Q: What does DD-PBE0 on HSE06 geometries give for the N_O-N_O complex in cubic yttrium sesquioxide (charge +2, spin 1, about C2 symmetry, nucleus: Y with 5 O at 2.17 to 2.28 Å and 1 N at 2.56 Å, 2.56 Å from the atom with the most spin, mean of 4 alike) (remark: the isotropic part lacks core polarization)?
A: The A_iso(⁸⁹Y) is -9.55 MHz and the anisotropic ⁸⁹Y hyperfine parameter b (A∥ = a + 2b) is -1.33 MHz.